DFT results

## ZrNbSi4 (space group Amm2)
revPBE results
density of states within about 0.2 eV of the Fermi energy: 0.472 states/eV per atom